{"compound": "ZrTa₄C₄", "space_group": "I4/m", "method": "PET-MAD-S 1.6 (machine-learned potential)", "bulk modulus [GPa]": 231}
{"compound": "SnGe3S2Te2", "space_group": "R-3m", "method": "MACE-MPA-0 (machine-learned potential)", "bulk modulus [GPa]": 54}
{"compound": "Zr4Ti2WBi", "space_group": "Amm2", "method": "GGA-PBEsol", "bulk modulus [GPa]": 115}
{"compound": "SnCoNi₄", "space_group": "C2/m", "method": "SevenNet-0 (machine-learned potential)", "bulk modulus [GPa]": 186}
{"compound": "MnPtNi2", "space_group": "P4/mmm", "method": "GGA-PBEsol", "bulk modulus [GPa]": 213}
{"compound": "Nb₂LiNaSe₄", "space_group": "P-3m1", "method": "PET-OMat-S (machine-learned potential)", "bulk modulus [GPa]": 66}
{"compound": "ReOF₄", "space_group": "C2/c", "method": "rVV10", "bulk modulus [GPa]": 17}
{"compound": "Y2ScGaN4", "space_group": "Cmmm", "system": "on the lattice of Y2ScInN4", "method": "GGA-PBEsol", "bulk modulus [GPa]": 144}
{"compound": "Ga₄Fe₂Sc", "space_group": "I4/mmm", "method": "MACE-MPA-0 (machine-learned potential)", "bulk modulus [GPa]": 105}
{"compound": "IrSbTe", "space_group": "P2₁/c", "method": "r²SCAN", "bulk modulus [GPa]": 127}
{"compound": "Ga₃Mo₂Si", "space_group": "Fdd2", "method": "SevenNet-0 (machine-learned potential)", "remark": "doubtful: it relaxed to a cell whose proportions differ from the given one's by over 8%", "bulk modulus [GPa]": 99}
{"compound": "HfSTe", "space_group": "F-43m", "method": "r²SCAN", "bulk modulus [GPa]": 40}
{"compound": "TaNbCN", "space_group": "Cm", "method": "SevenNet-l3i5 (machine-learned potential)", "bulk modulus [GPa]": 289}
{"compound": "Al₂Fe₅Si", "space_group": "Fmmm", "method": "PET-OMat-S (machine-learned potential)", "bulk modulus [GPa]": 173}
{"compound": "Al₈Ni₄CoTi", "space_group": "P2/m", "method": "MACE-MPA-0 (machine-learned potential)", "bulk modulus [GPa]": 137}
{"compound": "Pt₄FePd₃", "space_group": "P4/mmm", "system": "using the Mn₃FePt₄ cell parameters", "method": "GGA-PBEsol", "bulk modulus [GPa]": 265}
{"compound": "W4GaTe4Se4", "space_group": "F-43m", "method": "SevenNet-0 (machine-learned potential)", "bulk modulus [GPa]": 77}
{"compound": "Ni₂SrSiGe", "space_group": "I4mm", "method": "GGA-PBEsol", "bulk modulus [GPa]": 83}
{"compound": "HfNb₂Pb₃O₉", "space_group": "P-3m1", "method": "GGA-PBEsol", "bulk modulus [GPa]": 186}
{"compound": "Al₃Cu₃Pt", "space_group": "R3m", "method": "SevenNet-l3i5 (machine-learned potential)", "bulk modulus [GPa]": 134}
{"compound": "BaSrSc4O8", "space_group": "P-31m", "method": "GGA-PBEsol", "bulk modulus [GPa]": 86}
{"compound": "GaIn₅NAs₅", "space_group": "Cm", "method": "PET-OMat-S (machine-learned potential)", "bulk modulus [GPa]": 53}
{"compound": "IrNi8", "space_group": "I4/mmm", "method": "SevenNet-l3i5 (machine-learned potential)", "bulk modulus [GPa]": 238}
{"compound": "Nb2MoNi", "space_group": "Fm-3m", "method": "r²SCAN", "remark": "doubtful: the cells may be in different spin or electronic states, so their differences needn't come from the stated change", "bulk modulus [GPa]": 208}
{"compound": "VPd6In", "space_group": "P4/mmm", "method": "MACE-MPA-0 (machine-learned potential)", "bulk modulus [GPa]": 155}
{"compound": "Cu₂AgCo₃", "space_group": "P3m1", "method": "MACE-MPA-0 (machine-learned potential)", "bulk modulus [GPa]": 143}
{"compound": "BeZn2SeTe2", "space_group": "P3m1", "method": "PET-OMAD-S (machine-learned potential)", "bulk modulus [GPa]": 55}
{"compound": "Ga₃InPNSb₂", "space_group": "Pmm2", "method": "PET-OMAD-S (machine-learned potential)", "bulk modulus [GPa]": 70}
{"compound": "AuAgNb₁₆", "space_group": "C2/m", "method": "GGA-PBEsol", "bulk modulus [GPa]": 185}
{"compound": "TlSbF6", "space_group": "R-3m", "system": "started as R-3m", "method": "GGA-PBEsol", "bulk modulus [GPa]": 19}
{"compound": "AuWZr₂", "space_group": "P4/mmm", "method": "r²SCAN", "bulk modulus [GPa]": 153}
{"compound": "NbHf₃CN₃", "space_group": "Amm2", "method": "HSE", "bulk modulus [GPa]": 281}